Computed values

## ZrAuCl6 (P-1), -1% (010) biaxial strain
rVV10 results
density of electronic states g(E) within roughly 0.2 eV on either side of the Fermi level: 0.588 states/eV per atom
total energy per atom referenced to zero strain: 1.114 meV/atom
direction-averaged in-plane stress σip (positive for tension): -0.716 GPa

## BaCu2BP (I4mm)
DFT (PBEsol) results
density of electronic states g(E) within roughly 0.2 eV on either side of the Fermi level: 0.435 states/eV per atom
ħω_p (directional average): 4.187 eV
ωp (basal plane): 4.762 eV
ħω_p,c: 2.691 eV
⟨ρλ⟩ (orientational average): 15.25 10⁻¹⁶ Ω m²
resistivity–mean free path product in the basal plane: 11.98 10⁻¹⁶ Ω m²

## InAl3N2As2 (P3m1)
r2SCAN+SOC results
density of electronic states g(E) within roughly 0.2 eV on either side of the Fermi level: 0.071 states/eV per atom

## NbIn2 (P4/mmm)
rVV10 results
density of electronic states g(E) within roughly 0.2 eV on either side of the Fermi level: 0.421 states/eV per atom
avg. Fermi velocity vF: 5.450 10⁵ m/s

## L12 Pt3Ag (Pm-3m)
DFT (LDA) results
remark: doubtful
density of electronic states g(E) within roughly 0.2 eV on either side of the Fermi level: 0.891 states/eV per atom

## Au4CaSb2 (R-3m)
r2SCAN+rVV10 results
density of electronic states g(E) within roughly 0.2 eV on either side of the Fermi level: 0.184 states/eV per atom

## CaTaIr (P4/nmm), in the CaHfIr lattice
DFT (LDA) results
density of electronic states g(E) within roughly 0.2 eV on either side of the Fermi level: 0.664 states/eV per atom

## Pd2AuIn4 (C2/m), shear strain of +1.5% between the [010] and [001] directions
hybrid DFT (HSE06) results
density of electronic states g(E) within roughly 0.2 eV on either side of the Fermi level: 0.344 states/eV per atom
total energy per atom referenced to zero strain: 0.621 meV/atom
shear component of the stress tensor: 0.569 GPa

## BaZnIn3 (I4mm)
MS1 results
density of electronic states g(E) within roughly 0.2 eV on either side of the Fermi level: 0.364 states/eV per atom

## Mg4RhAu (P4/mmm), in the Mg4RhCu lattice
DFT (LDA) results
density of electronic states g(E) within roughly 0.2 eV on either side of the Fermi level: 0.255 states/eV per atom

## RhSi2 (Fm-3m)
LDA (VWN) results
density of electronic states g(E) within roughly 0.2 eV on either side of the Fermi level: 0.316 states/eV per atom
avg. Fermi velocity vF: 8.655 10⁵ m/s

## ZrTi2Te6 (P-31m)
r2SCAN+rVV10 results
density of electronic states g(E) within roughly 0.2 eV on either side of the Fermi level: 0.396 states/eV per atom
Voigt–Reuss–Hill shear modulus: 20.05 GPa
Hill Young's modulus EH: 49.19 GPa
elastic stiffness coefficient c11: 78.30 GPa
elastic stiffness coefficient c12: 19.16 GPa
elastic stiffness coefficient c13: 14.12 GPa

## Mg4LaY (F-43m)
DFT (r2SCAN) results
density of electronic states g(E) within roughly 0.2 eV on either side of the Fermi level: 0.899 states/eV per atom
ħω_p (directional average): 3.347 eV
⟨ρλ⟩ (orientational average): 15.04 10⁻¹⁶ Ω m²

## Sc3IrGa5 (P-62m)
DFT (LDA) results
density of electronic states g(E) within roughly 0.2 eV on either side of the Fermi level: 0.361 states/eV per atom

## mitrofanovite Pt3Te4 (R-3m)
r2SCAN+rVV10 results
density of electronic states g(E) within roughly 0.2 eV on either side of the Fermi level: 0.323 states/eV per atom

## Mn2GaBi3 (P-4m2)
AM05 results
density of electronic states g(E) within roughly 0.2 eV on either side of the Fermi level: 0.671 states/eV per atom
degree of spin polarisation around EF: -42.31 %
largest atomic spin magnetic moment: 3.603 Bohr magnetons